## the reaction Rh(acac)3* → Rh(CH3C(O)CHC(CH2)O)(acac)2* + H* on Rh(111) precovered with 15.9 Zn per nm², 1.57 nm² cell, acac: acetylacetonate
rev-vdW-DF2 results
remark: this method missed its lab check on clean surfaces' barriers; it binds differently on the clean surface
transition-state energy relative to that on the clean surface, both referenced to the gas phase: 3.33 eV

## the reaction SiHCl3* → SiHCl2* + Cl* on Si-terminated tetragonal WSi2(112) precovered with 14.5 Si per nm², 1.24 nm² cell
optB88-vdW//rev-vdW-DF2 results
remark: the same calculation in rev-vdW-DF2 missed its lab check on clean surfaces' barriers; the search may have missed a lower arrangement of the layer; the saddle is mainly another motion than the bond's breaking; it binds differently on the clean surface
transition-state energy relative to that on the clean surface, both referenced to the gas phase: -0.21 eV

## reaction Co(acac)3* → Co(CH3C(O)CHC(CH2)O)(acac)2* + H* on Si-terminated CoSi2(111) precovered with 16.1 Si per nm², 1.49 nm² cell, acac: acetylacetonate
rev-vdW-DF2 results
remark: this method missed its lab check on clean surfaces' barriers; it binds differently on the clean surface
transition-state energy relative to that on the clean surface, both referenced to the gas phase: 0.32 eV

## CH3OH* → CH3O* + H* step on an Ru(0001) slab with 1.9 chd per nm² already adsorbed, 1.59 nm² cell, chd: 1,3-cyclohexadiene
RPBE//rev-vdW-DF2 results
remark: the clean surface's cell may differ in width
transition-state energy relative to that on the clean surface, both referenced to the gas phase: 0.09 eV

## reaction Al(CH3)3* → Al(CH3)2* + CH3* on Al/Sc-terminated Al3Sc(111) precovered with 2.5 Me-amd per nm², 2.03 nm² cell, Me-amd: N,N'-dimethylacetamidinate
r2SCAN+rVV10//rev-vdW-DF2 results
remark: the same calculation in rev-vdW-DF2 missed its lab check on clean surfaces' barriers; the barrier may be too high, as the path starts above the reactants' lowest state; the surface itself rearranges; the layer rearranges into a higher form than its reference, and a lower one may exist; the clean surface's cell may differ in width
transition-state energy relative to that on the clean surface, both referenced to the gas phase: 0.70 eV

## reaction TiCpCl3* → TiCpCl2* + Cl* on Al-terminated γ-TiAl(110) precovered with 17.5 Al per nm², 1.37 nm² cell
optB88-vdW//rev-vdW-DF2 results
remark: the same calculation in rev-vdW-DF2 missed its lab check on clean surfaces' barriers; it binds differently on the clean surface; the clean surface's value is doubtful
transition-state energy relative to that on the clean surface, both referenced to the gas phase: -0.36 eV

## CO2* → CO* + O* on Ir(211) with 9.1 × 10¹⁴ O atoms/cm² present beforehand, 1.09 nm² cell
RPBE//rev-vdW-DF2 results
remark: the layer has a lower arrangement that the search missed; the layer rearranges into a higher form than its reference, and a lower one may exist; the search may have missed a lower arrangement of the layer; it binds differently on the clean surface
transition-state energy relative to that on the clean surface, both referenced to the gas phase: 1.77 eV

## decomposition of Ti(C6H6)2* to Ti(C6H6)* + C6H6* on C54-structured TiSi2(111) with Si termination and a precoverage of 5.5 I/nm², 1.82 nm² cell
rev-vdW-DF2 results
remark: this method missed its lab check on clean surfaces' barriers; DFT didn't follow the whole path; it binds differently on the clean surface; the clean surface's value is doubtful
transition-state energy relative to that on the clean surface, both referenced to the gas phase: -0.56 eV